SrCoRuAs2 (I-4m2) was studied in DFT-r2SCAN, where its resistivity × MFP, worst axis equals 38.7 ×10⁻¹⁶ Ω m².

Nb4VRu (P4/mmm) was studied in DFT-r2SCAN, where its resistivity × MFP, worst axis equals 15.6 ×10⁻¹⁶ Ω m².

Within DFT-r2SCAN, ZrRh5Al4 (P4/mmm) is found to have a resistivity × MFP, worst axis of 22.6 ×10⁻¹⁶ Ω m².

Y6Ir2O (P21/c) was studied in DFT-r2SCAN, where its resistivity × MFP, worst axis equals 40.8 ×10⁻¹⁶ Ω m² and its spin polarisation of the current equals -6 %.

Sr2IrSn6 (Amm2) was studied in DFT-r2SCAN, where its resistivity × MFP, worst axis equals 99.5 ×10⁻¹⁶ Ω m².

YRh6Ga5 (Cmmm) was studied in DFT-r2SCAN, where its resistivity × MFP, worst axis equals 26.7 ×10⁻¹⁶ Ω m².

Within DFT-r2SCAN, CaMg2Al9 (R-3m) is found to have a resistivity × MFP, worst axis of 12.3 ×10⁻¹⁶ Ω m².

LuScO2 (R-3m) was studied in DFT-r2SCAN, where its resistivity × MFP, worst axis equals 287 ×10⁻¹⁶ Ω m².

Within r2SCAN+rVV10, Y3BBi (Cmmm) is found to have a resistivity × MFP, worst axis of 41.7 ×10⁻¹⁶ Ω m² and a spin polarisation of the current of 14 %.

Within DFT-r2SCAN, PdCu6Au (P4/mmm) is found to have a resistivity × MFP, worst axis of 11.9 ×10⁻¹⁶ Ω m².

Within r2SCAN+rVV10, Ca5Ag2Bi5 (C2/m) is found to have a resistivity × MFP, worst axis of 82.5 ×10⁻¹⁶ Ω m².

PuTa4O11 (P6_322) was studied in r2SCAN+U, where its resistivity × MFP, worst axis equals 193 ×10⁻¹⁶ Ω m² and its spin polarisation of the current equals 99 %.

Within DFT-r2SCAN, SrCaAu10 (Pmmm) is found to have a resistivity × MFP, worst axis of 20.6 ×10⁻¹⁶ Ω m².

Within DFT-r2SCAN, Sc3NiZn (Cmcm) is found to have a resistivity × MFP, worst axis of 44.8 ×10⁻¹⁶ Ω m².

RhTa3S6 (P6_322) was studied in DFT-r2SCAN, where its resistivity × MFP, worst axis equals 57.7 ×10⁻¹⁶ Ω m².

Within DFT-r2SCAN, LiPaPt6 (P4/mmm) is found to have a resistivity × MFP, worst axis of 13.8 ×10⁻¹⁶ Ω m².

Y2HfCo9 (R-3m) was studied in DFT-r2SCAN, where its resistivity × MFP, worst axis equals 16.4 ×10⁻¹⁶ Ω m² and its spin polarisation of the current equals 56 %.

Within DFT-r2SCAN, Zr4GaGe (P4/mcc) is found to have a resistivity × MFP, worst axis of 17.1 ×10⁻¹⁶ Ω m².

Within DFT-r2SCAN, Mo2Pt9Zn (P4/mmm) is found to have a resistivity × MFP, worst axis of 25.1 ×10⁻¹⁶ Ω m² and a spin polarisation of the current of 40 %.

Nb3Fe7CoAl (P3m1) was studied in DFT-r2SCAN, where its resistivity × MFP, worst axis equals 34.2 ×10⁻¹⁶ Ω m² and its spin polarisation of the current equals -9 %.

Within DFT-r2SCAN, Ti2CoB2 (Cmmm) is found to have a resistivity × MFP, worst axis of 26.4 ×10⁻¹⁶ Ω m² and a spin polarisation of the current of 41 %.

Ba4Pd5As5 (Cmcm) was studied in DFT-r2SCAN, where its resistivity × MFP, worst axis equals 59.8 ×10⁻¹⁶ Ω m².

La9Sn3C2 (P-3m1) was studied in DFT-r2SCAN, where its resistivity × MFP, worst axis equals 23.3 ×10⁻¹⁶ Ω m² and its spin polarisation of the current equals -14 %.

Within DFT-r2SCAN, Ca3Mg3Zn (P21/m) is found to have a resistivity × MFP, worst axis of 34.7 ×10⁻¹⁶ Ω m².